First-principles data

non-crystalline Ga-Zn oxide of metal composition Ga:Zn = 5:1, Ga atom (bonded to 5 O at 1.83 to 2.05 Å) (the lower in coupling of 2 such), defect-free, melt-quenched sample 8 | r²SCAN with semicore states (remark: such values missed their lab check; a learned potential made the glass) | ⁷¹Ga quadrupolar coupling constant C_Q: -20.9 MHz
non-crystalline In-Ga oxide of metal composition In:Ga = 1:2, Ga atom (bonded to 5 O; 2.58 Å from the defect) at interstitial H (charge -1; as a hydroxyl; nearest metals Ga at 2.4 Å, Ga at 2.6 Å, In at 2.6 Å, Ga at 2.7 Å and In at 3.0 Å) | r2SCAN meta-GGA (remark: not checked against measurements; a learned potential made the glass; metals trap two of the electrons, and in HSE06 such forms are almost never as stable as charge +1; without the cell's charged background, about 0.2 eV higher per unit of positive charge; with the core hole its sign may differ) | initial-state gallium 1s core-electron binding energy minus its mean value in the film without defects: -0.22 eV | initial-state gallium 1s core-electron binding energy minus that of the same atom without the defect: 0.13 eV
alpha-alumina (R-3c), Zn atom occupying an Al lattice site adjacent to a N atom occupying an O lattice site, charge +1, spin 1/2, about C1 symmetry, nucleus: N with 1 O at 1.42 Å, 2 Al at 1.94 to 2.03 Å and 1 Zn at 2.22 Å, part of the defect and with the most spin | PBEsol on HSE06 geometries (remark: this charge is never the stable one) | ¹⁴N isotropic hyperfine coupling constant: 18.9 MHz | ¹⁴N anisotropic hyperfine constant b (A∥ = a + 2b): 33.0 MHz | ¹⁴N nuclear quadrupole coupling constant: -6.86 MHz | N↑ − N↓ in the atom's Voronoi cell: 0.615 electrons
antipolar orthorhombic (Pbca) HfO2 with Gd on 12.5% of the cation sites and F on 6.25% of the anion sites, stress-free, one quasi-random Hf28Gd4O60F4 cell | r²SCAN+rVV10 | mean net Bader charge of Gd: 2.22 e | mean net Bader charge of Hf: 2.73 e | mean net Bader charge of O: -1.37 e | mean net Bader charge of F: -0.82 e
gaseous BMe(CH2Ph), name: (benzyl)(methyl)boron | ωB97M-V//ωB97X-D3(BJ) (remark: not checked against measurements) | adiabatic ionization energy (rearranged cation): 5.52 eV
a Si vacancy near the interface of SiO2 on Si0.75Ge0.25(110) strained to Si, 8.7 Å into the Si0.75Ge0.25 from interface 1, at a site bonded to 4 Si | r2SCAN meta-GGA (remark: one site in one model; one charge is only metastable; the defect moves or rebonds away from this site; a nearby site is lower; a lower state of another sort isn't counted; its rebonding leaves an atom further out short of a bond; not converged with the cell's size; the same calculation in HSE06 missed its lab check) | energy of the -2/-3 transition level relative to the valence-band edge of Si0.75Ge0.25: 1.21 eV
TaH(NH2)Cp2 adsorbed on N-terminated ε-TaN(10-11) | RPBE//rev-vdW-DF2 (remark: the same calculation in rev-vdW-DF2 missed its lab check; an adsorbate's ring lies on the surface, and has nearly left its metal) | formation energy taking Ta(s), CH4(g), NH3(g) and H2(g) as the reference states: 11.02 eV
reactant-side complex (gas-phase ligand exchange, NiHCl + AlH3 → NiH2 + AlH2Cl), 2S+1 = 3 | PBE0-D3(BJ)//ωB97X-D3(BJ) (remark: not checked against measurements) | enthalpy change from the free reactants at 298 K: -174.7 kJ mol⁻¹
glassy La2Si2O7, reaction La-O + H2 → La-H + H-O of one molecule with one La-O bond, activated complex, typical 2.53 Å La–O bond, attacked La bonded to 8 O, the O that leaves bonded to 4 La at 93°, 103° and 111° to the bond | r²SCAN+rVV10 (remark: a learned potential made the glass; other bonds change too) | imaginary vibrational frequency with the remaining glass atoms frozen: 315 cm^-1 | distance of the departing oxygen atom from the attacked lanthanum atom: 2.66 angstrom | separation between the La under attack and the incoming molecule's attacking H: 2.24 angstrom | H–H separation between the attacking and transferring atoms of the molecule: 2.23 angstrom | distance between the leaving-group oxygen and the transferring hydrogen: 0.98 angstrom
silicon-I, substitutional Ga adjacent to substitutional Au, net magnetization 1 μB (q = -1), 0 μB (q = -2) | r2SCAN meta-GGA (remark: one charge would lose its carrier to a band; such values missed their lab check) | lattice relaxation energy in charge state -1, starting from the relaxed structure of charge state -2: 0.09 eV | SHR in charge state -1, from the geometry of charge state -2: 5.9 | effective phonon energy ħΩ in charge state -1, along the -1/-2 configuration coordinate: 15 meV | lattice relaxation energy in charge state -2, starting from the relaxed structure of charge state -1: 0.11 eV | SHR in charge state -2, from the geometry of charge state -1: 7.4 | effective phonon energy ħΩ in charge state -2, along the -1/-2 configuration coordinate: 15 meV
elementary step Rh(CH2CHCH2)3* → Rh(CH2CHCH2)2* + CH2CHCH2* on Rh(111) in the presence of 1.9 preadsorbed CH2CHCH2 per nm², 1.57 nm² of surface per periodic cell | optB88-vdW//rev-vdW-DF2 (remark: the same calculation in rev-vdW-DF2 missed its lab check on clean surfaces' barriers; the barrier may be far too high, as the path may not begin at the reactant's lowest pose; any barrier to entering the layer is left out; DFT didn't follow the whole path) | apparent activation energy relative to the gas-phase reactant: -0.95 eV
additional antimony atom in the amorphous Ni50Ta50 matrix, seeded in the largest open-volume sites and relaxed, site-averaged | r2SCAN meta-GGA (remark: not checked against measurements; a learned potential made the glass) | E_sol (ref. bulk Sb): 0.69 eV
the gas-phase protolysis Mo((CH3)3CN)2Cl2 + HCOOH → Mo((CH3)3CN)2(HCOO)Cl + HCl | PW6B95-D3(BJ)//ωB97X-D3(BJ) (remark: the same calculation in ωB97M-V missed its lab check on transition metals' reaction enthalpies) | enthalpy of reaction at 298 K: 24.7 kJ mol⁻¹
amorphous Ga-Zn oxide (Ga:Zn = 1:2), Zn atom (bonded to 4 O; 3.18 Å from the defect) at interstitial H (charge +1; as a hydroxyl; nearest metals Zn at 2.3 Å, Zn at 2.5 Å, Ga at 2.6 Å, Zn at 2.8 Å and Ga at 2.9 Å) | r2SCAN meta-GGA (remark: such values missed their lab check; a learned potential made the glass; includes a lasting rearrangement of the glass) | nuclear quadrupole coupling constant C_Q of ⁶⁷Zn: 23.3 MHz | electric field gradient asymmetry parameter: 0.77
bare W(110) plus 14.2 O/nm², one impact of a neutral 15 eV Ar atom, incident along the normal, on a line that passes 1.43 Å from O 1.2 Å above the top and 1.75 Å from O 1.2 Å above the top, slab at 0 K | r²SCAN molecular dynamics (remark: not checked against measurements; one trajectory, not a mean) | E_kin(reflected Ar): 6.20 eV | percentage of initial kinetic energy retained by the reflected argon: 41.4 % | θf (scattered Ar, from normal): 9 deg | scattering angle of reflected Ar relative to the incident direction: 171 deg
Ni (nickel) (Fm-3m), (1 0 0) face, assuming the surface does not reconstruct | RPBE on rescaled PBEsol geometries (remark: not checked against measurements) | E_surf: 2.0 J m-2; vs experiment: Ni (Fm-3m): mean surface energy = 2.28 J/m²
non-crystalline In-Zn oxide of metal composition In:Zn = 1:5, O atom (neighbours Zn at 1.93 Å (which has 4 O), Zn at 1.97 Å (4 O), Zn at 1.98 Å (4 O), Zn at 2.04 Å (4 O)), pristine structure from quench run 3, 1 eV line broadening, absolute energy scale set by the measured peak of ZnO | r²SCAN with half a core hole (remark: such values missed their lab check; a learned potential made the glass) | O K-edge onset energy (σ = 0.25 Mb): 532.01 eV | centre of gravity of the oxygen K-edge X-ray absorption spectrum over 528–548 eV: 538.80 eV | energy of the sole O K-edge XANES peak: 537.8 eV
cyclo[CH2CH2CH2CH2CH2CH2CH2CH2]/θ-CuAl2(101), Al/Cu termination | detailed balance with unit sticking on optB88-vdW//rev-vdW-DF2 (remark: the same calculation in rev-vdW-DF2 missed its lab check on binding energies) | log₁₀ of the desorption rate coefficient in s⁻¹ at 200 °C: 10.1 | log₁₀ of the desorption rate coefficient in s⁻¹ at 300 °C: 11.1 | log₁₀ of the desorption rate coefficient in s⁻¹ at 400 °C: 11.8
cubic scandium oxide (Ia-3), Mg atom occupying a Sc lattice site adjacent to a Mg atom occupying a Sc lattice site, energetically preferred configuration in each charge state | HSE06 hybrid DFT (remark: the pair may not be bound; not checked against measurements) | shift of the defect formation energy on -1.5% hydrostatic volume change, q = -2, Fermi level pinned at the valence band maximum: -13 meV | shift of the defect formation energy on +1.5% hydrostatic volume change, q = -2, Fermi level pinned at the valence band maximum: 2 meV | change in defect formation energy at -2% biaxial strain in the (001) plane, most favorable orientation, charge state -2, Fermi level at the VBM: -180 meV | change in defect formation energy at +2% biaxial strain in the (001) plane, most favorable orientation, charge state -2, Fermi level at the VBM: -211 meV | change in defect formation energy at -1% strain under uniaxial stress along [110] for charge state -2, most favorable orientation, Fermi level at the VBM: -44 meV | change in defect formation energy at +1% strain under uniaxial stress along [110] for charge state -2, most favorable orientation, Fermi level at the VBM: -43 meV
zinc-blende gallium arsenide, vanadium atom occupying a Ga lattice site, charge 0, spin 1, about Td symmetry, nucleus: Ga with 4 As at 2.45 to 2.46 Å, 4.02 Å from the atom with the most spin, mean of 12 alike | PBEsol on HSE06 geometries (remark: the isotropic part lacks core polarization) | isotropic hyperfine parameter a(⁶⁹Ga): 41.3 MHz | dipolar hyperfine coupling T(⁶⁹Ga) (A∥ = A_iso + 2T): 0.88 MHz
non-crystalline Ga-Zn oxide of metal composition Ga:Zn = 1:1, Zn atom (bonded to 4 O; 3.86 Å from the defect) at interstitial H (charge -1; as a hydroxyl; nearest metals Zn at 2.2 Å, Zn at 2.3 Å, Zn at 2.4 Å, Zn at 2.5 Å and Zn at 2.8 Å) | LAK on r²SCAN geometries (remark: such values missed their lab check; a learned potential made the glass; metals trap two of the electrons; includes a lasting rearrangement of the glass) | nuclear quadrupole coupling constant C_Q of ⁶⁷Zn: -18.0 MHz
Ni_3 on bare Ge(100)-p(2×2) with tilted (buckled) dimers, lowest-energy configuration found, surface reaction allowed | rev-vdW-DF2 (remark: the same calculation in r2SCAN+rVV10 missed its lab check; an atom lies within the surface; it reacts with the surface, and a lower structure may well be missing) | cluster binding energy per atom vs. separated adatoms on the surface (positive = bound): -0.21 eV | formation energy per atom relative to the bulk metal: 0.22 eV
CoH(PF3)4 on Co/Si-terminated CoSi(100) with 14.1 preadsorbed Si atoms per nm², 1.56 nm² of surface per periodic cell | rev-vdW-DF2 | longest Co-P bond length in the adsorbate: 2.08 angstrom | longest F-P bond length in the adsorbate: 1.58 angstrom | adsorbate Co–H bond length: 1.52 angstrom
interstitial O near the interface of HfSiO4 on Si(001), 0.8 Å into the Si from interface 2, the lower (001) face of Si against HfSiO4, bonded to 2 Si at charge 0, bonded to 1 Hf + 1 Si at charge -2 | HSE06 hybrid DFT (remark: one site in one model; shallow levels aren't counted) | q for all EF within the Si band gap: 0.00 e
As dangling bond (back-bonded to two Ga and one In) with added Cl near the Al2O3/In0.5Ga0.5As(110) interface, lower In0.5Ga0.5As (110) face against Al2O3, interface 2, 1.0 Å into In0.5Ga0.5As | TASK (remark: one site in one model; one charge is only metastable; a lower structure may be missing; the passivant also bonds to other atoms; the passivant doesn't stay bonded at the defect; the defect moves or rebonds away from this site; a nearby site is lower; a lower state of another sort isn't counted; the same calculation in HSE06 missed its lab check) | energy of the 0/-1 transition level relative to the valence-band edge of In0.5Ga0.5As: 0.86 eV
the aqueous cleavage of the Ta-O bond of TaO(OH)2-OTaO(OH)2 (a cluster model of Ta2O5) by HF2⁻, no further explicit waters, etchant at 1 mol/L, a path on which the metal first binds the new group | LC-ωPBE-D3(BJ)/SMD//B3LYP-D4 (remark: this method missed its lab check; rough, as its top isn't a saddle; the metal has fewer neighbors than in many solids, so may react far more easily than its film; the metal may hold too few waters; with so few waters the barrier may be far off; ωB97M-V's barriers on metals are below measured ones; forms with a further bridge, which can be much lower, were left out) | ΔG‡(25 °C, largest rise from reactants or any earlier minimum): 48.8 kJ mol⁻¹ | log10 of the Eyring rate constant per bond (s⁻¹) at 25 °C and 1 M etchant: 4.2
HF on F-precovered (21.2 nm⁻²) Al-terminated γ-TiAl(110), 1.37 nm² of surface per periodic cell | rev-vdW-DF2 (remark: the surface itself rearranges; an adsorbed state may be short-lived; the layer has a lower arrangement that the search missed; may include a further rebuilding of the surface; the layer is metastable) | adsorbate F–H bond length: 0.96 angstrom
H:Si(001)-2×1, reaction GeH3SiH3(g) + H* → GeH3* + SiH4(g) (exchange with a surface group; the molecule's Ge atom gives one of its own H atoms to the leaving group, and takes the surface's) at a surface Ge atom next to Si, calculated in a cell of 2.36 square nanometers | HSE06-D3(BJ)//r²SCAN+rVV10 with a CCSD(T) cluster correction (remark: not checked against measurements) | adsorption energy E_ads of the reactant (negative = exothermic): -0.49 eV | energy of reaction ΔEr (reactants and products both separated): -0.54 eV | energy of the adsorbed products relative to the separated reactants, prior to desorption: -0.83 eV | desorption energy of the gas-phase product: 0.29 eV
quartz-type germanium dioxide, Y atom occupying a Ge lattice site adjacent to a F atom occupying an O lattice site, charge +1, spin 1/2, about C1 symmetry, nucleus: O with 1 Ge at 1.80 Å and 1 Y at 2.63 Å, with the most spin | PBEsol on HSE06 geometries | ¹⁷O A_iso: -22.6 MHz | axial component of the ¹⁷O hyperfine tensor, (A∥ − A_iso)/2: -112 MHz | quadrupolar coupling constant χ of oxygen-17: -10.9 MHz | N↑ − N↓ in the atom's Voronoi cell: 0.779 electrons
an O vacancy with added NH near the interface of amorphous SiO2 on amorphous InGaZnO4 (model 2), 1.3 Å into the amorphous InGaZnO4 from interface 2 | HSE06 hybrid DFT (remark: one site in one model; a lower structure may be missing; the passivant doesn't stay bonded at the defect; includes a wider rearrangement of the stack; an unsure charge correction; not checked against measurements) | energy of the passivating reaction with atom exchange against N2 and H2 molecules (negative when exothermic), Fermi level mid-gap in amorphous InGaZnO4: -2.16 eV | energy of the passivation reaction with NH3 that releases H2 (negative = exothermic), EF at midgap of amorphous InGaZnO4: -1.05 eV
reaction Co(EtCp)2* + O* → Co(EtCp)* + cyclo[C(CH2CH3)(O)CHCHCHCH]* on Co(0001) | RPBE//rev-vdW-DF2 (remark: this method puts whole depositions too far uphill) | ΔE_rxn (species adsorbed separately): 0.16 eV
reaction H2* → 2 H* on Si-terminated NiSi2(111) precovered with 7.8 H per nm², 1.15 nm² of surface per periodic cell | harmonic transition-state theory on r²SCAN+rVV10//rev-vdW-DF2 (remark: the same calculation in rev-vdW-DF2 missed its lab check on clean surfaces' barriers; DFT didn't follow the whole path) | 200 °C forward rate constant, log10(k/s⁻¹): -0.2 | 300 °C forward rate constant, log10(k/s⁻¹): 1.5 | 400 °C forward rate constant, log10(k/s⁻¹): 2.7 | log10 of the reverse rate coefficient in s⁻¹ per surface site at 300 °C, for unit coverages of the reacting species: 5.4 | log10(reaction probability per collision from the gas) at 300 °C, site blocking by the layer ignored: -10.1